Computed values

Calculations on one impact of a neutral 5 eV H atom on pristine tungsten (110) surface (θ = 0° from the surface normal, impact parameter b = 0.87 Å (W, top layer) and 0.84 Å (W, depth 2.1 Å), T_slab = 0 K, depth = 0 at the topmost host atom, negative above) with r2SCAN molecular dynamics (remark: one trajectory, not a mean; leaves out the loss to the electrons, which may be larger) yield a slab kinetic energy at 81.6 fs of 0.02 eV.

With r2SCAN molecular dynamics, we obtain for one impact of a neutral 50 eV Ar atom on free sheet of graphene (target at 0 K, bombarded at 55° to the normal, line of incidence 1.92 and 1.27 Å from two C atoms in the top surface plane, depth zero at the highest host atom, negative on the vacuum side) (remark: one trajectory, not a mean) a slab kinetic energy at 126 fs of 13.06 eV.

Calculations on one impact of a neutral 25 eV Ar atom on Si(100)-(2×1), with one Cl on each dimer atom, after 3.4 exchanges per nm² of Cl for F (incident along the normal, on a line that passes 1.55 Å from F 1.5 Å above the top and 1.89 Å from Si at the top, slab at 0 K, depths below the host's highest atom, negative above it) with r2SCAN molecular dynamics (remark: one trajectory, not a mean) yield a slab kinetic energy at 38.6 fs of 3.91 eV, a slab kinetic energy at 45.5 fs of 3.60 eV, a slab kinetic energy at 65 fs of 5.90 eV, a slab kinetic energy at 84.9 fs of 9.64 eV, a slab kinetic energy at 251.6 fs of 7.54 eV and a slab kinetic energy at 374.5 fs of 9.69 eV.

With r2SCAN molecular dynamics, we obtain for one impact of a neutral 25 eV F atom on monolayer of MoS2 (incident along the normal, on a line that passes 1.44 Å from S at the top and 1.89 Å from S at the top, slab at 0 K, depths below the host's highest atom, negative above it) (remark: one trajectory, not a mean) a slab kinetic energy at 281.6 fs of 6.12 eV.

Calculations on one impact of a neutral 15 eV Ar atom on adsorbate-free MgO(100) (incident along the normal, aimed at a point 0.1 Å from the highest Mg atom, on a line that passes 0.10 Å from Mg at the top and 0.09 Å from O 2.1 Å below the top, slab at 0 K, depths below the host's highest atom, negative above it) with r2SCAN molecular dynamics (remark: the total energy wasn't well conserved; one trajectory, not a mean) yield a slab kinetic energy at 1.3 fs of 0.00 eV, a slab kinetic energy at 8.9 fs of 0.00 eV, a slab kinetic energy at 16.5 fs of 0.00 eV, a slab kinetic energy at 24.2 fs of 0.01 eV, a slab kinetic energy at 34.6 fs of 4.02 eV and a slab kinetic energy at 75.4 fs of 4.88 eV.

With r2SCAN molecular dynamics, we obtain for one impact of a neutral 25 eV Ar atom on α-quartz SiO₂(0001) slab carrying 9.7 geminal silanols per nm², onto which 5.6 HCl per nm² were placed (incident along the normal, on a line that passes 1.41 Å from Cl 2.6 Å above the top and 1.92 Å from H 2.7 Å above the top, slab at 0 K, depths below the host's highest atom, negative above it) (remark: the total energy wasn't well conserved; one trajectory, not a mean) a slab kinetic energy at 508.1 fs of 3.50 eV.

With r2SCAN molecular dynamics, we obtain for one impact of a neutral 25 eV Ar atom on bare Cu(100) (incident along the normal, aimed at a point 0.1 Å from the highest Cu atom, on a line that passes 0.10 Å from Cu at the top and 1.69 Å from Cu 1.8 Å below the top, slab at 0 K, depths below the host's highest atom, negative above it) (remark: one trajectory, not a mean) a slab kinetic energy at 1.2 fs of 0.00 eV, a slab kinetic energy at 7.1 fs of 0.00 eV, a slab kinetic energy at 13 fs of 0.00 eV, a slab kinetic energy at 19 fs of 0.01 eV, a slab kinetic energy at 25.5 fs of 1.40 eV and a slab kinetic energy at 27 fs of 3.82 eV.

Calculations on one impact of a neutral 50 eV Ar atom on β-Si3N4(0001) with 6.0 NH2 and 6.0 NH per nm² (incident along the normal, aimed at a point 0.1 Å from the highest Si atom, on a line that passes 0.52 Å from H 0.9 Å above the top and 0.98 Å from N at the top, slab at 0 K, depths below the host's highest atom, negative above it) with r2SCAN molecular dynamics (remark: one trajectory, not a mean) yield a slab kinetic energy at 196.1 fs of 12.28 eV and a slab kinetic energy at 277 fs of 10.99 eV.